First-principles data

a free-standing (111) film of 6 cation layers cut from monoclinic (P21/c) HfO2, bare, doped with 1 Si for Hf per 49 Å² cell, dopants in the middle layers / PBEsol on r²SCAN+rVV10 geometries (remark: not checked against measurements) / solution energy (taking up α-cristobalite and giving off monoclinic HfO2): 1.949 eV per Si / magnitude of the change on doping in the vacuum-level step: 0.26 eV